Relaxed structures from a DFT study of Si on Hf's site near the interface of monoclinic HfO2(001) on amorphous SiO2

They can include metastable forms and reference structures, such as a clean host or a free molecule. Learned potentials proposed many of the starting structures, and made any amorphous part.

A periodic cell (Hf49O178Si40), relaxed in r2SCAN:
267
Lattice="11.4649 0 0 0.1224 11.5557 0 0 0 26.6217" pbc="T T T"
O 0.546 4.083 0.032
O 10.517 1.841 0.119
O 1.146 6.734 0.137
O 2.888 8.631 0.104
O 7.956 8.835 0.122
O 3.469 11.317 0.087
O 6.23 4.151 0.322
O 2.814 2.295 0.515
O 9.669 5.313 0.521
O 0.606 9.32 0.511
O 7.488 0.247 0.683
Hf 5.701 11.411 0.741
O 5.458 7.012 0.798
Hf 3.539 6.769 0.983
Hf 10.016 9.026 0.98
Hf 0.816 2.248 1.223
Hf 7.822 4.487 1.273
Hf 9.165 0.794 1.431
Hf 4.791 3.18 1.401
Hf 0.16 5.601 1.551
Hf 2.433 10.101 1.554
O 3.688 4.878 1.744
Hf 6.853 7.972 1.686
O 1.219 0.318 1.778
O 8.383 2.695 1.867
O 5.913 9.719 1.91
O 10.653 7.364 2
O 5.562 1.447 2.386
O 10.168 10.698 2.412
O 0.954 3.835 2.487
O 7.8 6.167 2.486
O 3.349 8.376 2.575
O 1.771 6.315 2.686
O 8.647 8.68 2.738
O 3.929 10.987 2.743
O 10.902 1.791 2.778
O 6.373 4.016 2.859
O 3.613 2.837 3.21
O 8.231 0.588 3.348
O 10.406 5.143 3.273
O 1.294 9.739 3.279
O 5.942 7.582 3.527
Hf 0.266 0.002 3.666
Hf 7.244 2.324 3.744
Hf 2.653 4.617 3.668
Hf 9.533 6.975 3.716
Hf 4.877 9.355 3.746
Hf 4.025 1.061 4.026
Hf 1.818 7.888 4.112
Hf 8.717 10.299 4.111
Hf 11.011 3.401 4.195
Hf 6.37 5.687 4.198
O 1.997 0.729 4.427
O 4.408 5.309 4.476
O 6.697 10.051 4.467
O 8.983 3.111 4.586
O 11.257 7.582 4.555
O 1.47 3.421 4.902
O 5.913 1.34 5.054
O 10.588 10.533 5.065
O 8.288 5.922 5.161
O 2.138 6.069 5.228
O 3.687 8.262 5.16
O 4.409 10.726 5.348
O 11.181 1.454 5.354
O 6.699 3.777 5.439
O 8.979 8.38 5.4
O 3.635 2.041 5.91
O 1.389 8.909 5.944
O 8.307 11.304 5.953
O 5.963 6.58 6.064
Hf 1.613 1.795 6.242
O 10.824 4.413 6.162
Hf 3.86 6.327 6.286
Hf 6.302 10.961 6.293
Hf 8.585 4.07 6.393
Hf 10.899 8.545 6.353
Hf 9.941 0.401 6.704
Hf 5.332 2.77 6.713
Hf 3.112 9.656 6.732
Hf 7.693 7.336 6.786
O 2.141 11.44 7.031
O 6.707 9.109 7.099
O 9.021 2.249 7.174
O 4.324 4.556 7.155
O 11.297 6.689 7.241
Si 0.506 5.091 7.303
O 1.428 3.545 7.602
O 10.882 10.254 7.642
O 6.19 1.064 7.67
O 8.584 5.652 7.818
O 3.938 7.863 7.779
O 2.128 5.852 7.944
O 4.774 10.494 7.935
O 0.13 1.287 7.964
O 7.028 3.626 8.012
O 9.383 8.182 8.044
O 8.831 0.088 8.524
O 4.187 2.425 8.51
O 1.994 9.292 8.496
O 11.125 4.753 8.738
O 6.672 7.027 8.703
Hf 7.893 1.866 8.907
Hf 3.242 4.217 8.913
Hf 5.64 8.783 8.935
Hf 1.086 11.096 8.857
Hf 10.125 6.561 9.15
Hf 4.673 0.597 9.268
Hf 9.362 9.848 9.348
Hf 0.112 2.835 9.386
Hf 7.055 5.19 9.449
Hf 2.432 7.541 9.425
O 2.69 0.225 9.676
O 7.37 9.529 9.71
O 5.037 4.884 9.833
O 9.606 2.428 9.9
O 0.46 7.145 9.912
O 6.562 0.829 10.247
O 1.983 3.143 10.234
O 11.236 10.125 10.209
O 4.388 7.717 10.384
O 0.433 0.986 10.545
O 8.917 5.392 10.459
O 5.114 10.212 10.503
O 7.305 3.283 10.55
O 2.763 5.595 10.568
O 9.634 7.933 10.753
O 4.291 1.603 11.059
O 2.081 8.832 11.08
O 8.938 10.951 11.134
O 11.223 3.83 11.285
Hf 2.291 1.188 11.523
O 6.659 6.098 11.531
Hf 9.18 3.61 11.629
Hf 4.662 5.913 11.597
Hf 7.028 10.444 11.592
Hf 11.55 8.264 11.711
Hf 6.1 2.177 11.795
Hf 10.72 11.532 11.832
Hf 3.825 9.452 11.883
Hf 1.514 4.585 12.014
Hf 8.37 7.013 12.389
O 7.477 8.738 12.366
O 2.993 11.126 12.353
O 4.974 3.835 12.471
O 1.433 6.877 12.543
O 10.961 9.838 12.719
O 9.606 1.648 12.805
O 2.506 2.887 12.814
O 7.179 0.652 12.878
O 3.972 7.715 13.001
O 0.672 0.655 13.139
O 7.57 3.057 13.064
O 9.335 4.911 13.13
O 5.428 10.495 13.073
O 3.252 5.391 13.23
O 10.454 7.06 13.158
Si 3.961 3.087 13.526
O 4.727 1.574 13.604
Si 2.679 6.881 13.573
Si 8.214 1.686 13.656
O 0.47 4.791 13.656
Si 10.575 5.586 13.948
Si 4.996 0.023 14.238
O 1.565 9.814 14.254
O 8.057 6.926 14.367
Si 0.811 11.288 14.459
O 3.849 3.528 15.031
O 2.247 7.386 15.053
O 3.904 10.982 15.082
O 10.765 11.045 15.05
O 8.174 1.655 15.278
O 6.103 0.234 15.384
Si 1.557 8.783 15.522
O 8.908 9.149 15.528
O 10.415 5.416 15.551
O 1.514 0.408 15.701
Si 8.203 7.687 15.766
O 11.465 8.635 15.91
Si 10.31 9.79 15.986
Si 6.853 1.375 16.232
Si 2.876 11.097 16.307
O 5.962 2.733 16.404
O 6.741 7.856 16.408
Si 4.57 3.581 16.465
O 2.383 9.58 16.683
O 4.753 5.155 16.763
O 9.032 6.947 16.978
Si 10.255 5.899 17.084
O 3.495 2.956 17.484
O 10.212 10.329 17.489
O 3.401 0.3 17.565
O 0.153 6.616 17.583
O 7.17 0.786 17.701
O 4.551 7.712 17.65
Si 6.061 8.322 17.781
Si 4.191 6.147 17.922
O 6.295 9.91 17.86
O 2.612 5.987 18.115
O 10.007 4.732 18.224
Si 3.063 1.681 18.359
O 1.488 1.695 18.682
Si 7.01 11.083 18.716
Si 1.208 6.394 18.78
Si 10.051 10.59 19.062
O 4.975 5.662 19.248
O 6.639 7.705 19.179
O 10.719 0.386 19.442
O 8.452 10.686 19.364
O 1.369 7.746 19.632
O 3.977 1.743 19.672
Si 10.707 4.41 19.686
O 0.652 5.209 19.727
Si 0.366 1.483 19.837
O 10.754 9.388 19.898
O 5.931 11.383 19.877
O 11.006 2.856 19.958
Si 6.136 6.44 20.054
O 7.384 5.468 20.318
O 1.813 10.172 20.444
Si 0.739 8.946 20.487
Si 4.815 0.809 20.683
O 9.799 4.886 20.939
O 1.165 1.041 21.198
O 5.843 1.74 21.496
O 5.461 6.834 21.483
O 3.667 0.035 21.561
Si 8.329 5.037 21.559
Si 2.184 11.281 21.585
O 5.225 4.209 21.992
O 0.562 8.508 22.041
O 7.755 3.616 22.151
Si 6.255 3.017 22.375
Si 5.038 5.714 22.577
O 8.295 6.222 22.688
O 1.702 10.65 23.019
O 3.552 5.843 23.129
Si 0.75 9.359 23.405
O 6.08 2.474 23.9
O 6.013 5.841 23.861
Si 7.4 6.625 24
O 10.772 9.813 23.95
O 10.14 0.703 24.341
O 7.108 8.185 24.27
O 11.235 2.984 24.41
O 1.73 4.656 24.351
O 8.284 10.423 24.518
O 3.559 1.43 24.594
Si 3.233 5.168 24.579
O 1.365 8.442 24.583
O 10.724 5.508 24.741
Si 9.815 10.77 24.814
Si 4.837 2.427 24.913
O 4.173 3.891 24.945
Si 0.343 4.359 25.049
Si 11.107 1.615 25.214
O 8.163 6.041 25.307
Si 7.279 9.425 25.319
O 1.147 1.078 25.669
O 3.454 6.208 25.737
Si 9.707 6.229 25.766
O 5.958 10.217 25.756
Si 2.783 1.091 25.981
O 10.151 7.742 25.995
Si 1.392 8.229 26.18
O 5.257 1.826 26.381
O 9.993 10.771 26.431

A periodic cell (Hf49O178Si40, charge -1, net moment 1 μB), relaxed in r2SCAN:
267
Lattice="11.4649 0 0 0.1224 11.5557 0 0 0 26.6217" pbc="T T T"
O 0.541 4.078 0.034
O 10.516 1.835 0.119
O 1.129 6.726 0.125
O 2.877 8.625 0.102
O 7.949 8.831 0.121
O 3.468 11.314 0.083
O 6.233 4.152 0.321
O 2.806 2.293 0.513
O 9.663 5.31 0.514
O 0.597 9.315 0.511
O 7.484 0.243 0.68
O 5.45 7.011 0.801
Hf 5.694 11.41 0.757
Hf 3.531 6.768 0.995
Hf 10.009 9.023 0.986
Hf 0.812 2.245 1.231
Hf 7.821 4.484 1.28
Hf 9.158 0.791 1.437
Hf 4.796 3.181 1.413
Hf 0.156 5.597 1.558
Hf 2.43 10.099 1.557
O 3.687 4.873 1.739
Hf 6.848 7.966 1.694
O 1.216 0.317 1.77
O 8.383 2.691 1.864
O 5.913 9.716 1.906
O 10.643 7.357 1.992
O 5.558 1.438 2.381
O 10.164 10.692 2.406
O 0.953 3.829 2.49
O 7.795 6.163 2.485
O 3.35 8.374 2.567
O 1.772 6.315 2.667
O 8.643 8.676 2.736
O 3.929 10.986 2.735
O 10.897 1.785 2.778
O 6.371 4.008 2.858
O 3.622 2.84 3.22
O 8.228 0.586 3.346
O 10.402 5.138 3.268
O 1.294 9.742 3.273
O 5.943 7.583 3.53
Hf 0.265 0.002 3.671
Hf 2.655 4.622 3.678
Hf 9.527 6.972 3.723
Hf 7.243 2.323 3.756
Hf 4.876 9.356 3.752
Hf 4.017 1.056 4.037
Hf 1.821 7.884 4.117
Hf 8.714 10.297 4.12
Hf 11.009 3.396 4.204
Hf 6.36 5.683 4.21
O 1.991 0.734 4.417
O 4.41 5.311 4.469
O 11.253 7.581 4.543
O 6.696 10.05 4.462
O 8.977 3.106 4.582
O 1.47 3.429 4.91
O 5.913 1.34 5.05
O 3.683 8.276 5.147
O 10.589 10.538 5.061
O 8.286 5.923 5.162
O 2.157 6.086 5.199
O 4.412 10.734 5.338
O 11.18 1.458 5.355
O 6.698 3.777 5.437
O 8.975 8.382 5.394
O 3.631 2.006 5.925
O 1.379 8.9 5.937
O 8.309 11.3 5.952
O 10.801 4.403 6.145
O 5.958 6.573 6.072
Hf 1.607 1.797 6.263
Hf 3.858 6.33 6.323
Hf 6.299 10.963 6.3
Hf 8.573 4.068 6.402
Hf 10.889 8.54 6.355
Hf 9.945 0.398 6.714
Hf 5.328 2.763 6.725
Hf 3.105 9.656 6.729
Hf 7.689 7.335 6.797
O 2.126 11.439 7.021
O 4.295 4.519 7.09
O 6.707 9.111 7.095
O 9.019 2.247 7.169
O 11.219 6.682 7.22
Si 0.462 5.086 7.293
O 1.4 3.511 7.618
O 10.877 10.241 7.64
O 6.215 1.054 7.664
O 3.958 7.923 7.74
O 8.57 5.65 7.817
O 2.021 5.833 7.854
O 4.779 10.517 7.923
O 0.118 1.266 7.97
O 7.028 3.626 8.012
O 9.358 8.188 8.048
O 8.834 0.086 8.526
O 4.25 2.454 8.531
O 2.008 9.283 8.489
O 11.087 4.736 8.725
O 6.667 7.03 8.703
Hf 7.9 1.867 8.911
Hf 3.229 4.302 8.876
Hf 5.629 8.791 8.931
Hf 1.099 11.07 8.857
Hf 10.116 6.561 9.151
Hf 4.679 0.622 9.261
Hf 0.132 2.831 9.389
Hf 2.469 7.452 9.376
Hf 9.359 9.844 9.352
Hf 7.042 5.191 9.462
O 2.693 0.25 9.655
O 7.368 9.53 9.711
O 9.614 2.42 9.901
O 5.063 4.856 9.88
O 0.454 7.125 9.892
O 6.571 0.831 10.248
O 11.238 10.119 10.207
O 1.98 3.158 10.269
O 4.417 7.704 10.381
O 8.911 5.4 10.471
O 5.111 10.214 10.495
O 0.439 0.979 10.55
O 7.322 3.279 10.554
O 2.733 5.605 10.609
O 9.632 7.939 10.75
O 4.3 1.591 11.076
O 2.09 8.804 11.06
O 8.94 10.946 11.142
O 11.215 3.843 11.279
Hf 2.299 1.192 11.514
Hf 9.188 3.612 11.623
Hf 4.667 5.909 11.596
O 6.665 6.105 11.55
Hf 7.022 10.443 11.588
Hf 0.111 8.256 11.684
Hf 6.104 2.184 11.791
Hf 10.728 11.522 11.829
Hf 3.81 9.432 11.856
Hf 1.526 4.56 12.01
O 2.98 11.112 12.334
Hf 8.379 7.017 12.38
O 7.49 8.745 12.373
O 4.981 3.828 12.495
O 1.422 6.894 12.575
O 10.991 9.829 12.714
O 9.608 1.638 12.809
O 2.511 2.869 12.835
O 7.175 0.649 12.881
O 3.97 7.72 13.008
O 0.67 0.659 13.148
O 7.572 3.054 13.07
O 9.334 4.901 13.139
O 10.45 7.053 13.149
O 5.424 10.487 13.071
O 3.251 5.389 13.242
Si 3.966 3.075 13.536
O 4.733 1.566 13.622
Si 2.682 6.881 13.578
Si 8.215 1.681 13.65
O 0.473 4.78 13.658
Si 10.582 5.581 13.935
Si 4.997 0.012 14.232
O 1.573 9.815 14.268
O 8.057 6.924 14.37
Si 0.81 11.285 14.457
O 3.844 3.516 15.044
O 2.264 7.385 15.07
O 3.903 10.98 15.085
O 10.765 11.036 15.054
O 8.172 1.646 15.277
O 6.101 0.215 15.39
O 10.423 5.42 15.547
Si 1.565 8.778 15.526
O 8.91 9.142 15.548
O 1.507 0.405 15.709
Si 8.203 7.677 15.765
O 11.472 8.629 15.919
Si 10.317 9.782 15.988
Si 6.852 1.361 16.226
Si 2.873 11.094 16.305
O 5.959 2.718 16.415
O 6.741 7.851 16.414
Si 4.571 3.572 16.469
O 2.384 9.579 16.694
O 4.758 5.146 16.771
O 9.023 6.934 16.985
Si 10.253 5.893 17.077
O 3.497 2.959 17.5
O 10.224 10.328 17.493
O 3.399 0.298 17.566
O 0.144 6.615 17.593
O 7.174 0.776 17.7
O 4.547 7.705 17.653
Si 6.057 8.315 17.781
Si 4.186 6.14 17.92
O 6.287 9.903 17.87
O 2.607 5.979 18.114
O 10.01 4.721 18.219
Si 3.06 1.676 18.36
O 1.484 1.692 18.684
Si 7.011 11.078 18.715
Si 1.204 6.39 18.781
Si 10.052 10.584 19.062
O 6.632 7.7 19.183
O 4.962 5.659 19.255
O 8.452 10.677 19.363
O 10.715 0.381 19.454
O 1.372 7.74 19.636
O 3.969 1.733 19.678
Si 10.704 4.406 19.683
O 0.649 5.205 19.732
Si 0.365 1.479 19.841
O 10.755 9.383 19.901
O 5.937 11.384 19.882
O 11.006 2.852 19.964
Si 6.126 6.435 20.056
O 7.373 5.46 20.316
O 1.814 10.168 20.444
Si 0.741 8.941 20.489
Si 4.815 0.805 20.686
O 9.79 4.882 20.933
O 1.169 1.037 21.2
O 5.838 1.741 21.498
O 5.454 6.832 21.485
O 3.669 0.025 21.564
Si 8.321 5.037 21.557
Si 2.186 11.275 21.587
O 5.218 4.209 21.994
O 0.564 8.504 22.041
O 7.748 3.616 22.153
Si 6.248 3.017 22.381
Si 5.031 5.713 22.582
O 8.287 6.228 22.678
O 1.701 10.644 23.018
O 3.546 5.846 23.132
Si 0.745 9.356 23.407
O 6.076 2.474 23.903
O 6.012 5.841 23.86
O 10.764 9.816 23.936
Si 7.397 6.63 23.997
O 10.135 0.701 24.34
O 7.099 8.188 24.268
O 11.233 2.979 24.412
O 1.724 4.653 24.35
O 8.279 10.419 24.514
O 3.557 1.432 24.596
Si 3.226 5.17 24.585
O 1.356 8.441 24.583
O 10.72 5.503 24.737
Si 9.809 10.767 24.813
Si 4.832 2.429 24.92
O 4.172 3.894 24.935
Si 0.339 4.355 25.053
Si 11.105 1.609 25.217
O 8.165 6.041 25.295
Si 7.272 9.427 25.325
O 1.146 1.066 25.656
O 3.446 6.209 25.74
Si 9.706 6.23 25.765
O 5.952 10.221 25.755
Si 2.778 1.087 25.983
O 10.144 7.745 25.985
Si 1.381 8.223 26.183
O 5.253 1.83 26.384
O 9.991 10.764 26.425

A periodic cell (Hf49O178Si40, charge -1, net moment 1 μB), relaxed in r2SCAN:
267
Lattice="11.4649 0 0 0.1224 11.5557 0 0 0 26.6217" pbc="T T T"
O 0.524 4.063 0.012
O 10.493 1.82 0.098
O 1.126 6.711 0.141
O 2.861 8.616 0.1
O 7.93 8.82 0.118
O 3.446 11.296 0.08
O 6.18 4.143 0.293
O 2.774 2.275 0.49
O 9.64 5.284 0.513
O 0.574 9.295 0.509
O 7.452 0.238 0.643
Hf 5.668 11.396 0.731
O 5.434 7.001 0.776
Hf 3.52 6.754 0.979
Hf 9.988 8.998 0.985
Hf 0.788 2.22 1.209
Hf 7.772 4.47 1.253
Hf 9.127 0.769 1.415
Hf 4.747 3.175 1.396
Hf 0.129 5.572 1.552
Hf 2.405 10.074 1.563
O 3.64 4.869 1.735
Hf 6.82 7.956 1.689
O 1.193 0.294 1.772
O 8.342 2.672 1.83
O 5.884 9.712 1.899
O 10.621 7.338 1.998
O 5.502 1.422 2.359
O 10.136 10.668 2.401
O 0.902 3.795 2.464
O 7.761 6.147 2.465
O 3.319 8.34 2.569
O 10.843 1.74 2.744
O 1.716 6.278 2.712
O 8.617 8.652 2.736
O 3.884 10.959 2.748
O 6.322 3.994 2.819
O 3.558 2.825 3.194
O 8.176 0.549 3.31
O 10.352 5.109 3.251
O 1.266 9.712 3.279
O 5.905 7.569 3.51
Hf 7.186 2.295 3.715
Hf 2.609 4.61 3.7
Hf 9.499 6.948 3.724
Hf 0.35 11.517 3.662
Hf 4.853 9.344 3.752
Hf 3.977 1.049 4.02
Hf 10.907 3.336 4.133
Hf 1.81 7.852 4.14
Hf 8.684 10.275 4.114
Hf 6.317 5.665 4.191
O 1.945 0.722 4.419
O 4.371 5.295 4.467
O 6.674 10.019 4.47
O 8.89 3.054 4.553
O 11.238 7.535 4.568
O 1.353 3.436 4.885
O 5.871 1.312 5.031
O 8.244 5.899 5.137
O 10.571 10.479 5.061
O 3.671 8.272 5.154
O 11.134 1.427 5.331
O 2.153 6.079 5.256
O 4.395 10.733 5.339
O 6.621 3.76 5.375
O 8.972 8.356 5.397
O 3.569 2.054 5.863
O 8.297 11.298 5.934
O 1.381 8.892 5.958
O 10.59 4.323 6.069
O 5.947 6.575 6.058
Hf 1.573 1.809 6.218
Hf 10.895 8.545 6.346
Hf 6.289 10.97 6.304
Hf 8.444 4.045 6.402
Hf 3.857 6.337 6.364
Hf 9.911 0.401 6.716
Hf 5.298 2.743 6.698
Hf 3.125 9.672 6.73
Hf 7.671 7.323 6.789
O 2.134 11.461 7.021
O 8.97 2.229 7.137
O 4.325 4.509 7.106
O 6.754 9.133 7.107
Si 0.142 4.901 7.215
O 11.38 6.549 7.238
O 1.324 3.727 7.526
O 10.904 10.266 7.626
O 6.203 1.062 7.666
O 4.048 8.02 7.739
O 8.579 5.678 7.788
O 6.863 3.633 7.936
O 4.799 10.54 7.92
O 0.159 1.345 7.952
O 9.477 8.166 8.032
O 2.609 6.018 8.106
O 8.879 0.121 8.537
O 4.144 2.402 8.47
O 2.013 9.305 8.504
O 10.879 4.637 8.697
O 6.7 7.041 8.703
Hf 1.119 11.116 8.848
Hf 7.92 1.962 8.911
Hf 3.326 4.279 8.945
Hf 5.678 8.802 8.931
Hf 10.162 6.569 9.181
Hf 4.714 0.622 9.259
Hf 9.397 9.877 9.338
Hf 0.101 2.829 9.445
Hf 7.124 5.148 9.421
Hf 2.52 7.568 9.441
O 2.729 0.208 9.683
O 7.418 9.544 9.708
O 5.077 4.871 9.863
O 0.515 7.108 9.915
O 9.657 2.311 10.046
O 1.985 3.184 10.201
O 11.271 10.145 10.196
O 6.591 0.848 10.252
O 4.429 7.734 10.394
O 0.494 0.989 10.545
O 8.952 5.448 10.515
O 5.151 10.227 10.505
O 7.304 3.333 10.581
O 2.812 5.602 10.666
O 9.684 7.956 10.752
O 4.314 1.666 11.037
O 2.107 8.874 11.129
O 8.975 10.955 11.135
O 11.245 3.889 11.293
Hf 2.347 1.195 11.51
Hf 9.191 3.635 11.638
Hf 4.712 5.905 11.633
O 6.694 6.12 11.573
Hf 7.067 10.461 11.584
Hf 0.13 8.287 11.714
Hf 10.623 0.014 11.816
Hf 6.137 2.173 11.8
Hf 3.864 9.467 11.893
Hf 1.548 4.605 12.033
Hf 8.402 7.025 12.374
O 7.526 8.758 12.364
O 3.065 11.162 12.381
O 5.017 3.849 12.513
O 1.464 6.903 12.579
O 11.001 9.869 12.709
O 2.538 2.899 12.804
O 7.221 0.648 12.901
O 9.655 1.646 12.861
O 4.009 7.729 13.017
O 0.709 0.666 13.132
O 7.608 3.056 13.075
O 5.473 10.487 13.089
O 9.37 4.907 13.162
O 10.486 7.069 13.163
O 3.288 5.401 13.29
Si 3.986 3.088 13.53
O 4.758 1.573 13.597
Si 2.719 6.895 13.595
Si 8.25 1.688 13.675
O 0.51 4.81 13.687
Si 10.61 5.599 13.956
Si 5.021 0.025 14.232
O 1.591 9.822 14.261
O 8.086 6.935 14.37
Si 0.831 11.296 14.444
O 3.832 3.468 15.053
O 2.29 7.406 15.081
O 3.93 10.986 15.085
O 10.791 11.05 15.055
O 8.185 1.671 15.303
O 6.112 0.245 15.398
Si 1.584 8.797 15.53
O 10.444 5.434 15.566
O 8.93 9.156 15.552
O 1.533 0.422 15.691
Si 8.222 7.69 15.764
O 11.492 8.645 15.925
Si 10.336 9.799 15.99
Si 6.861 1.385 16.242
Si 2.893 11.115 16.298
O 5.966 2.741 16.43
O 6.756 7.858 16.407
Si 4.567 3.577 16.471
O 4.738 5.161 16.735
O 2.399 9.604 16.695
O 9.036 6.949 16.992
Si 10.264 5.908 17.092
O 3.506 2.982 17.527
O 10.238 10.35 17.493
O 3.417 0.322 17.557
O 0.153 6.631 17.611
O 4.559 7.711 17.646
O 7.171 0.791 17.716
Si 6.07 8.319 17.775
Si 4.194 6.146 17.905
O 6.301 9.907 17.864
O 2.617 5.988 18.126
O 10.019 4.736 18.234
Si 3.07 1.686 18.369
O 1.494 1.69 18.695
Si 7.015 11.081 18.718
Si 1.216 6.399 18.794
Si 10.06 10.593 19.064
O 4.991 5.646 19.22
O 6.642 7.701 19.178
O 8.459 10.683 19.363
O 10.721 0.387 19.469
O 1.388 7.748 19.647
O 3.975 1.727 19.691
Si 10.713 4.413 19.696
O 0.657 5.216 19.746
Si 0.375 1.483 19.852
O 10.761 9.385 19.895
O 5.935 11.368 19.886
O 11.02 2.86 19.971
Si 6.136 6.429 20.041
O 7.385 5.461 20.317
Si 0.744 8.947 20.492
O 1.814 10.175 20.454
Si 4.819 0.793 20.693
O 9.796 4.878 20.949
O 1.175 1.042 21.215
O 5.851 1.724 21.5
O 5.444 6.817 21.465
O 3.673 0.02 21.577
Si 8.322 5.031 21.563
Si 2.187 11.276 21.601
O 5.208 4.194 21.973
O 0.557 8.504 22.042
O 7.742 3.612 22.156
Si 6.241 3.01 22.377
Si 5.018 5.698 22.559
O 8.282 6.216 22.69
O 1.696 10.638 23.029
O 3.531 5.835 23.107
Si 0.739 9.348 23.411
O 5.994 5.82 23.843
O 6.053 2.474 23.899
O 10.757 9.802 23.944
Si 7.376 6.609 23.999
O 10.109 0.684 24.329
O 1.689 4.676 24.324
O 7.079 8.166 24.267
O 11.233 2.956 24.388
O 8.263 10.395 24.505
O 3.533 1.409 24.578
Si 3.199 5.168 24.561
O 1.342 8.421 24.584
O 10.679 5.474 24.728
Si 9.79 10.75 24.81
Si 4.8 2.418 24.905
O 4.124 3.876 24.911
Si 0.316 4.34 25.034
Si 11.087 1.591 25.198
O 8.13 6.018 25.306
Si 7.253 9.408 25.318
O 1.121 1.034 25.644
O 3.431 6.202 25.719
O 5.928 10.198 25.739
Si 9.677 6.202 25.765
Si 2.756 1.062 25.967
O 10.124 7.714 25.987
Si 1.366 8.206 26.184
O 5.217 1.819 26.369
O 9.967 10.748 26.424
